Q: What does RPBE//r2SCAN+rVV10 give for the reaction GaCH3(g) + H* → GaH(CH3)* (insertion in a surface bond) at a surface P atom on H-covered InP(001)-2×2 (one H on each dimer, 1.39 nm² cell) (remark: not checked against measurements)?
A: The adsorption energy before reaction, E(adsorbed) − E(separated) is -0.03 eV and the ΔE_rxn from the separated reactants to the product is -0.87 eV.

Task: estimate the transition-state theory on optB88-vdW//r2SCAN+rVV10 result for the reaction MoOCl3* + H2 → MoHOCl2* + HCl on amorphous HfO2 with 6.7 OH per nm², carrying the product of MoOCl4 → MoOCl3* + Cl* (1.19 nm² cell, gas at 10 Pa) (remark: not checked against measurements; one patch of a glass that a learned potential made; other bonds change too; the precursor's own reaction is doubtful; the reference surface relaxed to a lower form).
Answer: activation energy from the local Arrhenius slope for gaseous product desorption at 250 °C 0.29 eV and log10(k_des/s⁻¹) of the gaseous product at 250 °C 12.3

Q: What does r2SCAN-D4//ωB97X-D3(BJ) give for the dipolar dissociation (DD) channel e⁻ + ZnHCl → H⁻ + [ZnCl]⁺ + e⁻ (gas phase) (remark: not checked against measurements)?
A: The E_th (thermochemical, 0 K) is 11.79 eV.

Task: estimate the HSE06 result for V_Zr in monoclinic HZO (HfZrO4) [Pc] (an ordered alloy, in its lowest form at each charge) (remark: an unsure charge correction; not checked against measurements).
Answer: pressure derivative of the (-2/-4) level position above the valence-band maximum 15 meV/GPa and pressure derivative of the (-2/-4) level depth below the conduction-band minimum -4 meV/GPa